First-principles data

RPBE ΔSCF on r2SCAN+rVV10 geometries run on bare Ru(0001) surface, N atom (in C4H12N2Ti; bonded to 2 C and Ti, and to Ru of the surface) of the adsorbed product of the step Ti(NMe2)3* → Ti(NMe2)2* + NMe2* (earlier: Ti(NMe2)4 dissociates at its bond to NMe2), adsorption density 0.99 nm⁻² (remark: not checked against measurements; the product may have lower forms) finished: Fermi-referenced N 1s BE plus the adsorbate-free surface's work function, minus the 1s BE of nitrogen bonded to 2 C and Ti in gas-phase TDMAT = 0.47 eV
r2SCAN ΔSCF on r2SCAN+rVV10 geometries run on hydroxylated m-HfO2(001) at a bridging OH coverage of 7.6 nm⁻², N atom (in C8H25HfN4; bonded to 2 C and Hf; one of 2 alike) of reacted Hf(NMe2)4 (turned into C8H25HfN4 (with H from the slab, on Hf and O)), adsorption density 0.95 nm⁻² (remark: not checked against measurements; other products may be lower) finished: N 1s binding energy shift relative to N bonded to 2 C and one Hf in gas-phase TDMAH = -0.16 eV, N 1s binding-energy shift excluding final-state relaxation (reference: N bonded to 2 C and Hf in the gas-phase Hf(NMe2)4 precursor) = 0.76 eV, final-state (FS) term of the N 1s CLS vs. N coordinated by 2 C and Hf in a free TDMAH molecule = -0.92 eV
HSE06 ΔSCF on r2SCAN+rVV10 geometries run on α-cristobalite SiO2(101) with 4.9 Q³ silanols/nm², N atom (in C9H16HfN2; bonded to 2 C and Hf) of the adsorbed product of the step O-Hf(C5H5)(NMe2)2* + H → O-Hf(C5H5)(NMe2)(NMeCH2)* + H2 (earlier: HfCp(NMe2)3 binds at O-H and loses NMe2 as HNMe2), adsorption density 0.61 nm⁻² (remark: not checked against measurements; the product may have lower forms) finished: N 1s core-level shift relative to N bonded to 2 C and one Hf in gas-phase CpHf(NMe2)3 = 1.02 eV
HSE06 ΔSCF on r2SCAN+rVV10 geometries run on a-Si3N4 with 4.3 NH2/nm² and 4.3 NH/nm², N atom (in C6H18HfN3; bonded to 2 C and Hf; N-C 1.45 Å, N-Hf 2.02 Å) of the adsorbed product of the step N-H* + Hf(NMe2)4 → N-Hf(NMe2)3* + HNMe2, adsorption density 0.86 nm⁻² (remark: not checked against measurements; one small patch, and a learned potential made the glass; the surface is metastable, as it has a lower form; the product may have lower forms) finished: N 1s binding energy shift relative to N bonded to 2 C and one Hf in gas-phase TDMAH = -0.76 eV
r2SCAN ΔSCF run on wurtzite GaN in P63mc, Hf on Ga's site, charge +1, atom: N with 3 Ga at 1.97 Å and 1 Hf at 2.04 Å, 2.0 Å from the defect (remark: such values missed their lab check) finished: binding-energy shift of the N 1s photoemission peak from its position in the defect-free material = 0.45 eV, initial-state N 1s binding-energy shift with respect to the pristine crystal = 0.44 eV, screening contribution to the N 1s binding-energy shift with respect to the pristine crystal = 0.01 eV
r2SCAN ΔSCF on r2SCAN+rVV10 geometries run on amorphous Al2O3 with a surface fluorine density of 7.2 nm⁻², N atom (bonded to 2 C and Si, and to Al of the surface) of intact adsorbed SiH3(NiPr2), adsorption density 0.90 nm⁻² (remark: not checked against measurements; one small patch, and a learned potential made the glass; the surface is metastable, as it has a lower form; a bond of the surface opens) finished: N 1s binding energy shift relative to N bonded to 2 C and Si in gas-phase SiH3(NiPr2) = 2.32 eV, initial-state part of the N 1s shift (relative to N bonded to 2 C and Si in gaseous SiH3(NiPr2)) = 3.42 eV, final-state (screening) part of the N 1s shift (relative to N bonded to 2 C and Si in gaseous SiH3(NiPr2)) = -1.10 eV
PBEsol ΔSCF on r2SCAN geometries run on AlN, H_i-Mg_Al associate, charge 0, atom: N with 1 H at 1.03 Å, 3 Al at 1.95 to 1.96 Å and 1 Mg at 2.13 Å, 1.0 Å from the defect (remark: such values missed their lab check) finished: binding-energy shift of the N 1s photoemission peak from its position in the defect-free material = 1.42 eV
HSE06 ΔSCF run on model structure 2 for Si3N4 capped with SiO2, N atom (bonded to 3 Si at 1.68 to 1.73 Å; 6.8 Å into the amorphous Si3N4 from the interface) in a stack (remark: atoms' shifts narrowly missed their lab check; one small model of the interface) finished: N 1s binding energy shift relative to the average inside the amorphous Si3N4 = -0.04 eV